| formula | system | method | remark | result |
|---|---|---|---|---|
| clean copper (111) surface | ordered monolayer of the thiol C10H5F17S (R-SH → RS* + ½ H2, R = 1H,1H,2H,2H-perfluorodecyl), 3.04 molecules per nm², 1 per cell | rev-vdW-DF2 | this kind of calculation missed its lab check; without the metal adatoms that real thiolates bind; such changes were mostly too negative | work function change upon coating 0.07 eV |
| bare α-Al2O3(0001) | ordered monolayer of C6H6O (R-OH → RO* + H*, R = phenyl, H* on a surface anion), 2.56 molecules per nm², 1 per cell | rev-vdW-DF2 | this kind of calculation missed its lab check; such changes were mostly too negative | change in work function after coating, taken as the vacuum-level step with band bending neglected -0.42 eV |
| clean monoclinic HfO₂(001) | ordered monolayer of the phosphonic acid C12H11O3P (R-PO(OH)2 → RPO3H* + H*, R = biphenyl-4-yl, H* on a surface anion), 3.79 molecules per nm², 2 per cell | BEEF-vdW on rev-vdW-DF2 geometries | this kind of calculation missed its lab check; such changes were mostly too negative; includes a rearrangement of the surface | change in work function after coating, taken as the vacuum-level step with band bending neglected -1.82 eV |
| clean tungsten (110) surface | ordered monolayer of the thiol C6H5F9S (R-SH → RS* + ½ H2, R = 1H,1H,2H,2H-perfluorohexyl), 3.54 molecules per nm², 1 per cell | optB88-vdW on rev-vdW-DF2 geometries | this kind of calculation missed its lab check; such changes were mostly too negative; noisy by about 0.05 eV | work function change upon coating -0.22 eV |
| bare rutile TiO2(110) | ordered monolayer of the phosphonic acid C12H27O3P (R-PO(OH)2 → RPO3H* + H*, R = dodecyl, H* on a surface anion), 3.49 molecules per nm², 2 per cell | BEEF-vdW on rev-vdW-DF2 geometries | this kind of calculation missed its lab check; sensitive to the slab's thickness; such changes were mostly too negative; protons moved, so the layer isn't quite the equation's product | change in work function after coating, taken as the vacuum-level step with band bending neglected -1.41 eV |